GeSb2Te4, neutral tellurium vacancy (next to 3 Ge) in a sheet, 28-atom cell, from the pure elements by GGA-PBE → formation energy E_f 1.71 eV
AlZr2N MAX phase, neutral nitrogen vacancy, 32-atom cell, from the pure elements by GGA-PBE → formation energy E_f 4.40 eV
monoclinic ordered InP0.2As0.8 (Cm, no. 8), neutral arsenic vacancy (site 1 of 4), 30-atom cell, from the pure elements by SevenNet-0 (machine-learned potential) → formation energy E_f 1.50 eV
rhombohedral AlCl3 (R-3c, no. 167), neutral interstitial aluminum, 32-atom cell, Cl-rich by GGA-PBEsol (remark: doubtful: it includes the strain energy of another functional's geometry) → formation energy E_f 8.74 eV
graphite (C) (P63/mmc, no. 194), neutral lattice vacancy (site 2 of 2), 36-atom cell, from the pure elements by GGA-PBE (remark: doubtful: it includes the strain energy of another functional's geometry) → formation energy E_f 7.87 eV
trigonal YLa5O9 (P3m1, no. 156), neutral lanthanum vacancy (site 4 of 5), 45-atom cell, from the pure elements by SevenNet-l3i5 (machine-learned potential) → formation energy E_f 11.33 eV
trigonal Mn2CaTe3 (P-3m1, no. 164), neutral calcium vacancy, 24-atom cell, from the pure elements by GGA-PBEsol (remark: not the ground state) → formation energy E_f 2.61 eV
NaAlSi (P4/nmm), neutral O interstitial, 24-atom cell, from the pure elements by rSCAN (remark: doubtful: it includes the strain energy of another functional's geometry) → formation energy E_f -3.58 eV
BaZrO3 (I4/mcm), neutral Ba vacancy, 30-atom cell, from the pure elements by GGA-PBEsol (remark: doubtful: it includes the strain energy of another functional's geometry) → formation energy E_f 9.29 eV
trigonal GeSi2 (P3m1, no. 156), neutral germanium vacancy (next to 4 Si), 36-atom cell, Ge-rich by DFT-LDA → formation energy E_f 2.01 eV
monoclinic ordered In0.8Ga0.2As (Cm, no. 8), neutral arsenic on the indium site (site 2 of 2), 30-atom cell, from the pure elements by MACE-MPA-0 (machine-learned potential) → formation energy E_f 1.42 eV
Sn2SSe (R-3m), neutral S vacancy, 32-atom cell, from the pure elements by SCAN (remark: doubtful: it includes the strain energy of another functional's geometry) → formation energy E_f 2.08 eV
rhombohedral ZnGaInO4 (R3m, no. 160), neutral fluorine at an interstitial site, 28-atom cell, from the pure elements by r²SCAN → formation energy E_f 0.35 eV
layered Li2MnO3 (C2/m), neutral Mn vacancy, 36-atom cell, from the pure elements by GGA-PBEsol → formation energy E_f 8.01 eV
monoclinic YLaO3 (C2/m, no. 12), neutral oxygen vacancy (site 1 of 3), 30-atom cell, from the pure elements by MACE-MPA-0 (machine-learned potential) → formation energy E_f 5.96 eV
hexagonal ordered Hg0.5Zn0.5Te (P63mc, no. 186), neutral mercury on the zinc site, 32-atom cell, from the pure elements by PET-OMAD-S (machine-learned potential) → formation energy E_f 0.50 eV
tetragonal TiPbO3 (P4mm, no. 99), neutral oxygen vacancy (next to 1 Ti), 30-atom cell, from the pure elements by GGA-PBEsol → formation energy E_f 4.97 eV
tetragonal WSi2 (I4/mmm, no. 139), neutral tungsten vacancy, under -0.5% of biaxial strain in the (001) plane, 27-atom cell, W-rich by GGA-PBEsol → formation energy E_f 3.32 eV
tetragonal ZnNaAs (P4/nmm, no. 129), neutral oxygen at an interstitial site, 24-atom cell, from the pure elements by DFT-LDA (remark: doubtful: it includes the strain energy of another functional's geometry) → formation energy E_f -2.05 eV
delta-GaSe (P63mc, no. 186), neutral gallium vacancy (site 3 of 4), 48-atom cell, Ga-rich by PBE+D3 (remark: doubtful: it includes the strain energy of another functional's geometry) → formation energy E_f 2.59 eV
4H-Ge (P63/mmc), neutral Li interstitial, 32-atom cell, from the pure elements by r²SCAN (remark: doubtful) → formation energy E_f 0.10 eV
monoclinic Sn4Au (C2/c, no. 15), neutral oxygen at an interstitial site, 30-atom cell, Au-rich by SCAN (remark: doubtful: it includes the strain energy of another functional's geometry) → formation energy E_f -2.14 eV
cubic PtZrSi (F-43m, no. 216), neutral lithium at an interstitial site, 24-atom cell, from the pure elements by DFT-LDA (remark: doubtful: it includes the strain energy of another functional's geometry) → formation energy E_f 0.40 eV
tetragonal ZnCu2 (I4/mmm, no. 139), neutral oxygen at an interstitial site, 27-atom cell, from the pure elements by DFT-LDA (remark: doubtful: it includes the strain energy of another functional's geometry) → formation energy E_f -0.79 eV
monoclinic Al2GaPAs2 (Cm, no. 8), neutral copper at an interstitial site, 36-atom cell, from the pure elements by MACE-MPA-0+D3(BJ) (machine-learned potential) → formation energy E_f 1.17 eV
tetragonal ordered Si0.5Ge0.5O2 (P-4m2, no. 115), neutral silicon vacancy, 24-atom cell, from the pure elements by DFT-LDA (remark: doubtful: it includes the strain energy of another functional's geometry) → formation energy E_f 14.91 eV
6R-TaS2 (R3m, no. 160), neutral sulfur vacancy (site 3 of 4), 24-atom cell, S-rich by vdW-DF (remark: doubtful: it includes the strain energy of another functional's geometry) → formation energy E_f 3.23 eV
MgZnAl4O8 (F-43m), neutral O vacancy (next to 3 Al and 1 Mg), 28-atom cell, from the pure elements by SevenNet-l3i5 (machine-learned potential) → formation energy E_f 7.54 eV
WPCl, neutral tungsten on the phosphorus site in a sheet, 36-atom cell, from the pure elements by PET-OMat-S (machine-learned potential) → formation energy E_f 2.69 eV
orthorhombic InMg10As (Amm2, no. 38), neutral arsenic on the magnesium site (site 1 of 7), 36-atom cell, from the pure elements by GGA-PBE (remark: doubtful: it includes the strain energy of another functional's geometry) → formation energy E_f -0.57 eV
rhombohedral ordered Ge1.5Si1.5N4 (R-3m, no. 166), neutral nitrogen vacancy (next to 1 Ge and 3 Si), 28-atom cell, from the pure elements by MACE-MPA-0 (machine-learned potential) → formation energy E_f 3.96 eV
orthorhombic BN (Fmm2, no. 42), neutral oxygen at an interstitial site, 24-atom cell, B-rich by MACE-MPA-0 (machine-learned potential) (remark: doubtful: it includes the strain energy of another functional's geometry) → formation energy E_f 1.10 eV